LaNiGe2Si (space group I4mm); phonons alone in r2SCAN, at 300 K; electron MFP at 300 K from r²SCAN: 14.6 nm
K5 Rb2 Sn1 Zn1 (space group P-6m2); phonons alone in r2SCAN, at 300 K; electron MFP at 300 K from r²SCAN: 43.2 nm
Ir2P (space group Fm-3m); phonons alone in r2SCAN, at 300 K; electron MFP at 300 K from r²SCAN: 24.4 nm
ScNbB4 (space group Pmmm); phonons alone in r2SCAN, at 300 K; electron MFP at 300 K from r²SCAN: 30.1 nm
P1 Pd1 Rb1 (space group P4/nmm); phonons alone in r2SCAN, at 300 K (remark: relaxed again to a c axis 7% longer than its try's); electron MFP at 300 K from r²SCAN: 4.1 nm
Ge1 Li2 Pd1 (space group F-43m); phonons alone in r2SCAN, at 300 K; electron MFP at 300 K from r²SCAN: 8.4 nm
Ca3 Ga4 Ir4 (space group I-43m); phonons alone in r2SCAN, at 300 K; electron MFP at 300 K from r²SCAN: 5.1 nm
Al1 Sn1 Th4 (space group I422); phonons alone in r2SCAN, at 300 K; electron MFP at 300 K from r²SCAN: 4.1 nm
Li1 Rh2 Sn1 (space group Fm-3m); phonons alone in r2SCAN, at 300 K; electron MFP at 300 K from r²SCAN: 31.7 nm
Al1 Rb1 Sn1 (space group P4/nmm); phonons alone in r2SCAN, at 300 K; electron MFP at 300 K from r²SCAN: 8.4 nm
TiBH (space group R-3m); phonons alone in r2SCAN, at 300 K; electron MFP at 300 K from r²SCAN: 19.5 nm
YCuP2 (space group P21/m); phonons alone in r2SCAN, at 300 K; electron MFP at 300 K from r²SCAN: 15.9 nm
CaNi3Ga2 (space group P6/mmm); phonons alone in r2SCAN, at 300 K; electron MFP at 300 K from r²SCAN: 13.3 nm
Ga2 Ti1 (space group Cmmm); phonons alone in r2SCAN, at 300 K; electron MFP at 300 K from r²SCAN: 8.9 nm
Ga3 Yb1 (space group P6_3/mmc); phonons alone in r2SCAN, at 300 K; electron MFP at 300 K from r²SCAN: 5.4 nm
Al5 Ni1 (space group I4/mcm); phonons alone in r2SCAN, at 300 K; electron MFP at 300 K from r²SCAN: 14.3 nm
L12 TiIr3 (space group Pm-3m); phonons alone in r2SCAN, at 300 K; electron MFP at 300 K from r²SCAN: 7.7 nm
Li12 Sb3 Sn1 (space group Pm-3m); phonons alone in r2SCAN, at 300 K; electron MFP at 300 K from r²SCAN: 6.8 nm
Au1 Lu1 Pd2 (space group I4/mmm); phonons alone in r2SCAN, at 300 K; electron MFP at 300 K from r²SCAN: 28.3 nm
half-Heusler MgNiSb; phonons alone in r2SCAN, at 300 K; electron MFP at 300 K from r²SCAN: 13.0 nm
HfMoTe (space group P4/nmm); phonons alone in r2SCAN, at 300 K; electron MFP at 300 K from r²SCAN: 5.4 nm
Co2 Ni1 Si6 (space group P-3m1); phonons alone in r2SCAN, at 300 K; electron MFP at 300 K from r²SCAN: 16.8 nm
Ca1 Ge1 H1 Rh1 (space group P4/nmm); phonons alone in r2SCAN, at 300 K; electron MFP at 300 K from r²SCAN: 13.6 nm
Cr1 P1 (space group P-6m2); phonons alone in r2SCAN, at 300 K; electron MFP at 300 K from r²SCAN: 5.6 nm
Ca1 Cu2 Ge2 Mg1 (space group P4/nmm); phonons alone in r2SCAN, at 300 K; electron MFP at 300 K from r²SCAN: 7.0 nm
Si1 Ta1 Te1 (space group P4/nmm); phonons alone in r2SCAN, at 300 K; electron MFP at 300 K from r²SCAN: 7.7 nm
Heusler ScPd2Al (space group Fm-3m); phonons alone in r2SCAN, at 300 K; electron MFP at 300 K from r²SCAN: 5.6 nm
Be2 Ni1 Zn1 (space group Fm-3m); phonons alone in r2SCAN, at 300 K; electron MFP at 300 K from r²SCAN: 10.8 nm
N1 Ti3 Zn1 (space group Cmcm); phonons alone in r2SCAN, at 300 K; electron MFP at 300 K from r²SCAN: 3.5 nm
Cu2 Li2 Pd3 (space group P-3m1); phonons alone in r2SCAN, at 300 K; electron MFP at 300 K from r²SCAN: 27.1 nm
Ca1 P2 Pd2 (space group I4/mmm); phonons alone in r2SCAN, at 300 K; electron MFP at 300 K from r²SCAN: 7.2 nm
ScHfOs2 (space group Fm-3m); phonons alone in r2SCAN, at 300 K; electron MFP at 300 K from r²SCAN: 19.7 nm